First-principles data

crystal; symmetry; system; observed; functional; remark; result
trigonal AlCu₃Lu₂S₆; P31m, trigonal; -; -; r2SCAN; -; "E_b (hydrogenic donor) 61.3 meV; donor Bohr radius 9.2 Å; ε_static (point-charge screening) 12.7"
CdZnSi2As4; I-42m; -; -; HSEsol; -; formation energy from the elements -0.2 eV/atom
orthorhombic MgNiO₁₀Ti₄; Pmma, orthorhombic; -; -; HSE06; -; "theoretical density 4.01 g cm⁻³; energy above the convex hull of competing phases 13 meV per atom"
orthorhombic InPdSn; Cmce, orthorhombic; -; -; RPBE; -; "adsorption energy of atomic carbon at the GGA-RPBE level 4.01 eV; E_ads of CH₃ (RPBE) 0.81 eV; RPBE-calculated ΔE_ads(C) − ΔE_ads(CH₃) 3.21 eV"
tetragonal AlAsO₆Si; P4₂nm, tetragonal; -; -; r2SCAN+rVV10; -; formation energy from the elements -2.5 eV/atom
hexagonal Se₃TeW₂; P6̄m2, hexagonal; -; -; r2SCAN+rVV10; -; formation energy from the elements -0.5 eV/atom
monoclinic Mg₂N₄SbSc; C2/c, monoclinic; -; -; r2SCAN+rVV10; -; volume 11 Å^3/atom
orthorhombic AcLaN₂; Pmm2, orthorhombic; -; -; r2SCAN+rVV10; -; formation energy from the elements -1.5 eV/atom
cubic Fe₂TiO₄ (iron orthotitanate); Fd3̄m, cubic; -; "saturation moment per atom 0.0514 μB (spinel); Fe2TiO4 (phase not stated): ordered moment 4.2 μB (for Fe, 4.2 K)"; HSE06; -; "site magnetic moment (max.) 3.47 Bohr magnetons; μ_0M 0.00 T; magnetic energy difference ΔE = E_other − E_FM (lowest-energy other order) -2 meV per magnetic atom"
tetragonal Cd₁₄SnTe₁₆; I4̄2m, tetragonal; -; -; r2SCAN+rVV10; -; bulk modulus B 35 GPa
Gd3Al5O12; Ia-3d; -; -; r2SCAN+U ΔSCF, scaled to measurement; -; estimated energy of the first Ce³⁺ 4f–5d absorption band 2.52 eV
tetragonal CsSbScTeZr₂; P4mm, tetragonal; (001) surface; -; r2SCAN; -; surface energy 0.3 J/m²
Ruddlesden–Popper Al₂Dy₂O₇Sr; -; -; -; HSE06; 4f levels left out; "theoretical min. direct gap 5.96 eV; theoretical band gap including spin-orbit coupling 5.51 eV"
cubic O₇Pa₂Sr₂; Fd3̄m, cubic; point defect Heᵢ; -; r2SCAN; -; "binding energy of a single interstitial He atom -0.67 eV; change in cell volume induced by one extra helium atom 2.7 Å³; difference in total cell magnetic moment (with minus without one interstitial He atom) 0.00 Bohr magnetons"
ScHf8TiN12; P2/m; -; -; r2SCAN; -; "shear modulus μ 142 GPa; elastic modulus 352 GPa"
rhombohedral Al₁₂Ga₃MoPSb₁₅; R3m, rhombohedral; -; -; HSE06; -; theoretical E_g 0.5 eV